Simulation summary

## Ni4Co2La3 in C2/m, no. 12, Ba_La (site 2 of 2), on 1 of 9 sublattice sites
HSE06 results
remark: doubtful: the cell isn't fully relaxed
substitutional energy: 1.54 eV

## gallium monosulfide in R-3m, no. 166, Ge_Ga, on 1 of 14 sublattice sites
rVV10 results
substitutional energy: 1.78 eV

## Cd5MgSeTe5 in Pm, no. 6, P_Se, on 1 of 4 sublattice sites
PBEsol results
substitutional energy: 1.92 eV

## PtSn3S4Se4 in Pm, no. 6, Sb_Sn (next to 3 S and 3 Se), on 1 of 6 sublattice sites
PET-OMat-S+D3(BJ) (machine-learned potential) results
substitutional energy: 0.87 eV

## Ru4Zr5Sc in P4/mmm, no. 123, Hf_Zr (site 3 of 3), on 1 of 20 sublattice sites
PBEsol results
substitutional energy: -0.22 eV

## thortveitite-type scandium digermanate, Re_Ge, on 1 of 6 sublattice sites
MS0 results
remark: doubtful: it includes the strain energy of another functional's geometry
substitutional energy: 4.19 eV

## A15 trichromium silicide, Pt_Si, on 1 of 8 sublattice sites
r2SCAN+rVV10 results
substitutional energy: 1.64 eV

## Ge2STe in Pmc21, no. 26, Al_Ge (next to 1 S), on 1 of 16 sublattice sites
LDA results
remark: doubtful: it includes the strain energy of another functional's geometry
substitutional energy: -0.32 eV

## Rh6HfGe3P in P-6m2, no. 187, As_Ge, on 1 of 9 sublattice sites
r2SCAN+rVV10 results
remark: doubtful: it includes the strain energy of another functional's geometry
substitutional energy: 0.14 eV

## L10 IrNb, vanadium on the Nb site, on 1 of 16 sublattice sites
r²SCAN results
substitutional energy: 0.07 eV

## 2H-copper aluminum dioxide, Co_Al, on 1 of 8 sublattice sites
PBEsol results
substitutional energy: 4.75 eV

## Pt4SnS7Se3 in P3m1, no. 156, Al_Pt (site 3 of 4), on 1 of 12 sublattice sites
rev-vdW-DF2 results
substitutional energy: -1.50 eV

## SnIr2LaSb in Cmme, no. 67, In_Sn, on 1 of 6 sublattice sites
PET-OMAD-S (machine-learned potential) results
substitutional energy: 0.30 eV

## Zn3Al2Sn3N8 in P-4, Ge substituting for Al (site 2 of 2), 1 in 4
HSE06 results
remark: doubtful: it includes the strain energy of another functional's geometry
substitutional energy: 2.98 eV

## ditantalum silicide in I4/mcm, no. 140, Sn_Si, on 1 of 8 sublattice sites
r²SCAN results
substitutional energy: 3.14 eV

## tricopper nitride in Pm-3m, no. 221, Mo_Cu, on 1 of 24 sublattice sites
SOGGA results
substitutional energy: 2.10 eV

## Zn6SeTe5 in Cm, no. 8, Hg_Zn (site 3 of 6), on 1 of 18 sublattice sites
HSE06 results
remark: doubtful: it includes the strain energy of another functional's geometry
substitutional energy: 0.86 eV

## BaSi2 in P4332, Mg substituting for Si, 1 in 16
optB86b-vdW results
remark: doubtful: it includes the strain energy of another functional's geometry
substitutional energy: 0.56 eV

## ZnScMg2 in I4/mmm, no. 139, La_Sc, on 1 of 10 sublattice sites
PBEsol results
substitutional energy: 0.23 eV

## silicon(IV) oxide in P212121, no. 19, Au_Si (site 2 of 2), on 1 of 16 sublattice sites
LDA results
remark: doubtful: it includes the strain energy of another functional's geometry
substitutional energy: 11.81 eV

## Ca2Pd3Si in R-3m, As substituting for Si, 1 in 4
LDA results
remark: doubtful: it includes the strain energy of another functional's geometry
substitutional energy: 0.06 eV

## In5N2PAs2 in Cm, no. 8, S_As, on 1 of 6 sublattice sites
PBEsol results
substitutional energy: -0.76 eV

## Ca2TiPt3Si4 in C222, Pd substituting for Pt (4-fold site), 1 in 9
r2SCAN+rVV10 results
substitutional energy: 0.73 eV

## AlB2-type vanadium diboride, Li_V, on 1 of 8 sublattice sites
PBEsol results
substitutional energy: 1.44 eV